DFT results

HSE06 predicts that S on As's site next to a vacancy of Ga in zinc-blende GaAs (space group F-43m) (charge 0, spin 1, about Cs symmetry, nucleus: As with 4 Ga at 2.45 to 2.47 Å, 4.07 Å from the atom with the most spin, mean of 2 alike) (remark: the ground state is unsure; the isotropic part lacks core polarization; in a test radical the isotropic part was over 25% off the all-electron value) has an arsenic-75 hyperfine tensor eigenvalue with the smallest absolute value of -0.17 MHz, an arsenic-75 hyperfine tensor eigenvalue with the middle absolute value of -0.47 MHz and a ⁷⁵As hyperfine principal component Azz (largest in magnitude) of 23.1 MHz.